DFT results

Ta atom inserted into amorphous Ti₄₂C₁₇N₄₁, initially placed in the largest voids and relaxed, averaged over sites; PBEsol on r2SCAN geometries (remark: the same calculation in r2SCAN missed its lab check; a learned potential made the glass; some hops don't start from their lowest state; single hops understate the barrier to diffusion); min Em (single hop) 1.09 eV; dissolution energy at the saddle point of the lowest-barrier hop, relative to bulk Ta 0.26 eV
Ir atom inserted into amorphous TiB₂, initially placed in the largest voids and relaxed, averaged over sites; RPBE on r2SCAN geometries (remark: the same calculation in r2SCAN missed its lab check; a learned potential made the glass; the glass settled further at some sites; some hops end in hardly any well; single hops understate the barrier to diffusion); min Em (single hop) 1.94 eV; dissolution energy at the saddle point of the lowest-barrier hop, relative to bulk Ir 0.92 eV